DFT results

Task: estimate the DD-r2SCAN result for Mg on Ge's site in alpha-quartz GeO2 [P3121] (net spin 0 μB at charge 0 and 1 μB at charge -1, in a metastable form at charge 0) (remark: it has rearranged away from the named sites; a lower electronic state was found; such values missed their lab check).
Answer: relaxation energy (charge 0, from the geometry of charge -1) 3.03 eV

Task: estimate the DD-r2SCAN result for C on O's site next to Si on Hf's site in monoclinic HfO2 [P21/c] (on the O site with 4 Hf neighbours at a mean 2.20 Å, net spin 1 μB at charge -1 and 0 μB at charge -2) (remark: one charge is never the lowest (negative U); such values missed their lab check).
Answer: relaxation energy (charge -1, from the geometry of charge -2) 1.11 eV, Huang Rhys factor (charge -1, from the geometry of charge -2) 30, effective phonon energy (charge -1, along the -1/-2 configuration coordinate) 31 meV, relaxation energy (charge -2, from the geometry of charge -1) 1.12 eV, Huang Rhys factor (charge -2, from the geometry of charge -1) 29 and effective phonon energy (charge -2, along the -1/-2 configuration coordinate) 33 meV

Task: estimate the HSE06 result for Si(i) in Si (net spin 0 μB at charge +2 and 1 μB at charge +1) (remark: one charge is never the lowest (negative U); from an extrapolated curve; such values missed their lab check).
Answer: relaxation energy (charge +1, from the geometry of charge +2) 0.22 eV and Huang Rhys factor (charge +1, from the geometry of charge +2) 12

Task: estimate the DD-r2SCAN result for C on O's site in wurtzite ZnO [P63mc] (net spin 1 μB at charge +3 and 0 μB at charge +2, in a metastable form at charge +3) (remark: one charge is never the lowest (negative U); such values missed their lab check).
Answer: relaxation energy (charge +3, from the geometry of charge +2) 1.04 eV, Huang Rhys factor (charge +3, from the geometry of charge +2) 67, effective phonon energy (charge +3, along the +3/+2 configuration coordinate) 13 meV, relaxation energy (charge +2, from the geometry of charge +3) 1.08 eV, Huang Rhys factor (charge +2, from the geometry of charge +3) 58 and effective phonon energy (charge +2, along the +3/+2 configuration coordinate) 16 meV

Task: estimate the HSE06 result for W(Ga) in GaAs (net spin 2 μB at charge +1 and 1 μB at charge 0) (remark: the spin is unsure; such values missed their lab check).
Answer: relaxation energy (charge +1, from the geometry of charge 0) 0.07 eV, Huang Rhys factor (charge +1, from the geometry of charge 0) 3.2, effective phonon energy (charge +1, along the +1/0 configuration coordinate) 20 meV, relaxation energy (charge 0, from the geometry of charge +1) 0.07 eV, Huang Rhys factor (charge 0, from the geometry of charge +1) 3.2 and effective phonon energy (charge 0, along the +1/0 configuration coordinate) 20 meV

Q: What does r2SCAN give for F on O's site next to interstitial H in α-quartz SiO2 [P3221] (net spin 1 μB at charge +1 and 0 μB at charge 0) (remark: one charge is never the lowest (negative U); such values missed their lab check)?
A: The relaxation energy (charge 0, from the geometry of charge +1) is 3.79 eV.

Task: estimate the HISS result for Ni(Al) in alpha-Al2O3 (net spin 2 μB at charge -1 and 1 μB at charge -2) (remark: such values missed their lab check).
Answer: relaxation energy (charge -1, from the geometry of charge -2) 1.62 eV, Huang Rhys factor (charge -1, from the geometry of charge -2) 31, effective phonon energy (charge -1, along the -1/-2 configuration coordinate) 44 meV, relaxation energy (charge -2, from the geometry of charge -1) 1.50 eV, Huang Rhys factor (charge -2, from the geometry of charge -1) 33 and effective phonon energy (charge -2, along the -1/-2 configuration coordinate) 37 meV

Q: What does HSE06 give for Os on Mg's site in MgO [Fm-3m] (net spin 3 μB at charge +3 and 2 μB at charge +2) (remark: such values missed their lab check)?
A: The relaxation energy (charge +3, from the geometry of charge +2) is 1.12 eV, the Huang Rhys factor (charge +3, from the geometry of charge +2) is 14, the effective phonon energy (charge +3, along the +3/+2 configuration coordinate) is 76 meV, the relaxation energy (charge +2, from the geometry of charge +3) is 1.13 eV, the Huang Rhys factor (charge +2, from the geometry of charge +3) is 14 and the effective phonon energy (charge +2, along the +3/+2 configuration coordinate) is 74 meV.